Simulation summary

With RPBE//rev-vdW-DF2, we obtain for scission of chemisorbed Ni(CH2CHCH) into adsorbed Ni and adsorbed CH2CHCH on Al-terminated Ni2Al3(10-11) an Ea from the adsorbed reactant of 0.53 eV.

Calculations on the Al(CH3)3* → Al(CH3)2* + CH3* step on acac-precovered Ru(0001) (2.5 acac nm⁻²) (1.59 nm² cell, acac: acetylacetonate) with rev-vdW-DF2 (remark: this method missed its lab check on clean surfaces' barriers; an adsorbed state may be short-lived; the barrier may be too low, as DFT didn't follow the whole path; the saddle is mainly another motion than the bond's breaking) yield an Ea from the adsorbed reactant of 0.31 eV.

Calculations on the reaction Al(CH3CH(CH2)CH3)I2* → Al(CH3CH(CH2)CH3)I* + I* on Al/Cu-terminated θ-CuAl2(101) with rev-vdW-DF2 (remark: this method missed its lab check) yield an Ea from the adsorbed reactant of 0.01 eV and an ETS relative to the gas-phase reactant of -1.92 eV.

Calculations on the loss of one F atom from adsorbed MoF6 to the Mo(110) surface, leaving MoF5* and F*, at an aluminum precoverage of 14.3 atoms per nm² (1.12 nm² surface supercell) with RPBE//rev-vdW-DF2 (remark: an adsorbed state may be short-lived; the saddle is mainly another motion than the bond's breaking) yield an Ea from the adsorbed reactant of 0.24 eV.

Calculations on the reaction Ni(CH2CHCH2)(Cp)* → Ni(cyclo[CCHCHCHCH])(CH2CHCH2)* + H* on Al/Ni-terminated NiAl(110) precovered with 12.8 Al per nm² (0.94 nm² surface supercell) with RPBE//rev-vdW-DF2 (remark: the surface itself rearranges; a lower path, on which other bonds change too, may exist) yield an Ea from the adsorbed reactant of 2.18 eV and an ETS relative to the gas-phase reactant of 1.57 eV.

Calculations on the reaction SiCl4* → SiCl3* + Cl* on Si-terminated CoSi2(111) precovered with 3.6 CO per nm² (1.12 nm² cell) with RPBE//rev-vdW-DF2 (remark: the reactant is unbound in this method, so this means little) yield an Ea from the adsorbed reactant of 1.68 eV.

With optB88-vdW//rev-vdW-DF2, we obtain for Si2H6* dissociation to 2 SiH3* on Si-terminated C54-phase TiSi2(111) with a CH3 coverage of 10.3 nm⁻² (1.36 nm² surface supercell) (remark: the same calculation in rev-vdW-DF2 missed its lab check on clean surfaces' barriers; the surface itself rearranges; the layer rearranges into a lower form than its reference; an adsorbed state may be short-lived; the layer has a lower arrangement that the search missed; the barrier may be too high, as the path starts above the reactants' lowest state; the program warned about an electronic state; counts from the reactant's rearranged layer; the top may be too high, as its layer is in a higher form than the reactant's; may include a further rebuilding of the surface; the barrier may be too low, as DFT didn't follow the whole path) an Ea from the adsorbed reactant of 3.53 eV.

With optB88-vdW//rev-vdW-DF2, we obtain for Al(CH3O)(CH3)2(ads) → Al(CH3)2(ads) + CH3O(ads) on Al-terminated ZrAl3-type ZrAl3(110) (remark: the same calculation in rev-vdW-DF2 missed its lab check) an Ea from the adsorbed reactant of 0.56 eV and an ETS relative to the gas-phase reactant of -1.38 eV.

With r2SCAN+rVV10//rev-vdW-DF2, we obtain for the dissociation of adsorbed CH3C(O)2CHC(O)O into adsorbed CH3C(O)2CHCO and O on Rh(100) (remark: the same calculation in rev-vdW-DF2 missed its lab check) an Ea from the adsorbed reactant of 1.22 eV.

Calculations on the reaction MoH2Cp2* → MoH2(Cp)* + (Cp)* on Si-terminated tetragonal MoSi2(112) precovered with 3.6 N(CH3)2 per nm² (1.65 nm² surface supercell) with r2SCAN+rVV10//rev-vdW-DF2 (remark: the same calculation in rev-vdW-DF2 missed its lab check on clean surfaces' barriers; a lower path may have been missed; DFT didn't follow the whole path) yield an Ea from the adsorbed reactant of 1.75 eV and an ETS relative to the gas-phase reactant of 1.04 eV.

Calculations on the reaction Si2Cl6* → 2 SiCl3* on Si-terminated NbSi2(10-12) precovered with 3.3 N(CH3)2 per nm² (1.53 nm² cell) with RPBE//rev-vdW-DF2 (remark: an adsorbed state may be short-lived; the surface itself rearranges; the layer rearranges into a higher form than its reference, and a lower one may exist; the search may have missed a lower arrangement of the layer; a lower path, on which other bonds change too, may exist; only an estimate, as no saddle converged; the reactant is unbound in this method, so this means little) yield an Ea from the adsorbed reactant of 3.96 eV.

Calculations on dissociation of adsorbed Si2Cl6 into 2 SiCl3* on Co/Si-terminated CoSi(100) precovered with 3.4 PF3 nm⁻² (1.17 nm² surface supercell) with RPBE//rev-vdW-DF2 (remark: the barrier may be far too high, as the path may not begin at the reactant's lowest pose; further bonds break past the saddle; the reactant is unbound in this method, so this means little) yield an Ea from the adsorbed reactant of 2.59 eV.

Calculations on cyclo[CCHCH(O)CHCH](ads) → CHCCHCHCHO(ads) on Pt(111) with optB88-vdW//rev-vdW-DF2 (remark: the same calculation in rev-vdW-DF2 missed its lab check) yield an Ea from the adsorbed reactant of 0.77 eV.

Calculations on the dissociation of adsorbed HCOOH into adsorbed HCOO and H on CH2CHCH2-precovered Ir(111) (2.9 CH2CHCH2 per nm²) (1.03 nm² surface supercell) with RPBE//rev-vdW-DF2 (remark: the reactant is unbound in this method, so this means little) yield an Ea from the adsorbed reactant of 0.21 eV.

Calculations on H2* → 2 H* on the Si-terminated (110) surface of Mo5Si3 with optB88-vdW//rev-vdW-DF2 (remark: the same calculation in rev-vdW-DF2 missed its lab check; the path may rise further; probably too high; only an estimate, as no saddle converged) yield an Ea from the adsorbed reactant of 0.17 eV and an ETS relative to the gas-phase reactant of 0.10 eV.

With r2SCAN+rVV10//rev-vdW-DF2, we obtain for the dissociation of SiFI* into SiF* and I* on the Si-terminated HfSi(210) surface (lattice parameters b < c < a) (remark: the same calculation in rev-vdW-DF2 missed its lab check) an Ea from the adsorbed reactant of 0.48 eV.